First-principles data

aqueous SiF$_3$-CH(SiH$_3$)$_2$ + H$_3$O⁺ acid hydrolysis reaction (Si–C cleavage, cluster model of SiC or SiCO), 3 further explicit waters, etchant at 1 mol/L, associative path
functional: LC-ωPBE-D3(BJ)/SMD//B3LYP-D4
remark: this method missed its lab check; probably too high, as the hydronium must stay beside the bond
Gibbs energy barrier at 25 °C (largest rise from the reactants or any minimum reached first): 186.1 kJ/mol
log10 of the Eyring rate per bond in s⁻¹ (25 °C, 1 mol/L of etchant): -19.8

otherwise H-covered Si(001)-2×1, reaction SiHCl3(g) → SiCl3* + H* (dissociative adsorption) at the two atoms of one dimer (bare Si and bare Si), 2.36 nm² cell
functional: r2SCAN+rVV10
zero-point correction to the activation barrier (from the adsorbed state): -0.02 eV
zero-point correction to the transition-state energy (relative to the separated reactants): -0.02 eV
zero-point correction to the adsorption energy before reaction: 0.01 eV
zero-point correction to the reaction energy (from the separated reactants to the product): 0.01 eV

gas-phase ligand-exchange reaction IrF₆ + AlCl₃ → IrClF₅ + AlCl₂F
functional: transition-state theory with Eckart tunneling on ωB97M-V//ωB97X-D3(BJ)
remark: not checked against measurements; the pair may be trapped as a complex; strong spin-orbit coupling is left out
log10 of the rate constant in cm³ molecule⁻¹ s⁻¹ (100 °C, high-pressure limit): -16.1
log10 of the rate constant in cm³ molecule⁻¹ s⁻¹ (200 °C, high-pressure limit): -15.5
log10 of the rate constant in cm³ molecule⁻¹ s⁻¹ (300 °C, high-pressure limit): -15.1
log10 of the rate constant in cm³ molecule⁻¹ s⁻¹ (400 °C, high-pressure limit): -14.8

Al$_2$O$_3$(0001) (α phase, clean surface), C atom (bonded to 2 H, C and Al, and to Al of the surface) of intact adsorbed AlEt3, coverage 0.73 per nm²
functional: HSE06 ΔSCF on r2SCAN+rVV10 geometries
remark: its lab check passed, but had no case like this; at best metastable, as a reacted form is lower
core-level C 1s binding energy (from the vacuum level of the adsorbate-free surface, calibrated to one measured line): 289.15 eV

gas-phase dissociative electron attachment e⁻ + ScMe3 → ScMe2 + CH3⁻
functional: r2SCAN-D4//ωB97X-D3(BJ)
remark: not checked against measurements
thermochemical threshold energy at 0 K: 2.80 eV

LuNiSn [Pnma], r2SCAN structure, axes b < a < c
functional: r2SCAN
ballistic conductance per area (across the (111) plane): 0.482 ×10¹⁵ S/m²

Si dangling bond back-bonded to three C atoms near the Al$_2$O$_3$/4H-SiC(0001) interface, 0.8 Å into the 4H-SiC from interface 1, the Si face, (0001), of 4H-SiC against Al2O3, total charge 0, reaction: Si• + H2O → Si-OH + H
functional: LC-ωPBE
remark: one path at one site in one model; an end point may not be fully relaxed; the path dips below its end; not checked against measurements
reaction energy (final less initial state): -0.54 eV

a-GaZnO (Ga:Zn = 1:5), O atom (bonded to 1 Ga and 2 Zn; 2.80 Å from the defect) at interstitial H (charge -1; as H on metal; nearest metals Zn at 1.7 Å, Zn at 1.8 Å, Zn at 2.6 Å, Zn at 3.3 Å and Zn at 3.3 Å)
functional: r2SCAN
remark: not checked against measurements; a learned potential made the glass; usually not the lowest form at this charge; without the cell's charged background, about 0.2 eV higher per unit of positive charge; with the core hole its sign may differ
initial-state O 1s binding-energy shift (relative to its element's mean in the defect-free film): -0.16 eV
initial-state O 1s binding-energy shift (relative to the same atom without the defect): 0.04 eV

interstitial H in non-crystalline Ga-Zn oxide of metal ratio Ga:Zn = 5:1, charge -1, as a hydroxyl whose O is bonded to Ga at 1.96 Å, Ga at 2.02 Å, Ga at 2.30 Å, with the next O 2.14 Å from H
functional: r2SCAN
remark: a learned potential made the glass; this method's wavenumbers just missed their lab check
harmonic O-H stretch wavenumber: 3576 cm-1
O-H bond length: 0.974 Å
Bader charge of H: 0.62 e

SiO$_2$/Si(001) (model 3), O atom (bonded to 2 Si at 1.62 Å with an angle of 135°; 2.0 Å from the defect's centre; 3.0 Å into the amorphous SiO2 from the interface) at a Si dangling bond (backed by three O) with added F (charge 0; 3.9 Å into the amorphous SiO2 from the interface) in a stack
functional: r2SCAN ΔSCF on HSE06 geometries
remark: atoms' shifts narrowly missed their lab check; one small model of the interface
core-level O 1s binding-energy shift (relative to the same atom without the defect): 0.27 eV

Al3 V1 [I4/mmm], 0.2 at.% excess V, D022 structure
functional: r2SCAN + transition-state theory with r2SCAN vibrations
remark: this method missed its lab check on diffusion in compounds; uses lower magnetic states in which it wasn't relaxed; a lower path may exist
Arrhenius activation energy at 300 °C of the net-transport (not tracer) diffusivity of whole formula units (in the basal plane): 2.51 eV
log10 of the net-transport (not tracer) diffusivity of whole formula units in cm²/s at 100 °C (in the basal plane): -37.3
log10 of the net-transport (not tracer) diffusivity of whole formula units in cm²/s at 300 °C (in the basal plane): -25.5
log10 of the net-transport (not tracer) diffusivity of whole formula units in cm²/s at 400 °C (in the basal plane): -22.2
prefactor of the net-transport (not tracer) diffusivity of whole formula units (in the basal plane): 0.0004 cm²/s
activation volume of the net-transport (not tracer) diffusivity of whole formula units (in the basal plane): 0.90 atomic volumes

Mn substituting for Al at the metastable Σ5 (310)[001] symmetric tilt grain boundary in θ-CuAl$_2$, one solute atom per 0.91 nm²
functional: r2SCAN
remark: not checked against measurements
Rice-Wang change in the work of separation per solute atom (negative if embrittling) (solute at its most stable site on either fracture surface): 0.21 eV
change in the work of separation per area (solute at its most stable site on either fracture surface): 0.04 J/m²
free-surface segregation energy from a substitutional site in bulk CuAl2 (negative if bound) (solute at its most stable site on either fracture surface): -0.19 eV